Q: What does PBEsol on HSE06 geometries give for a Mn-on-Al substitution (Mn<sub>Al</sub>) in 2H-AlN (charge 0, spin 2, about C3v symmetry)?
A: The net spin magnetization summed over all Al sites is 0.16 electrons, the net spin magnetization summed over all Mn sites is 3.49 electrons and the net spin magnetization summed over all N sites is 0.35 electrons.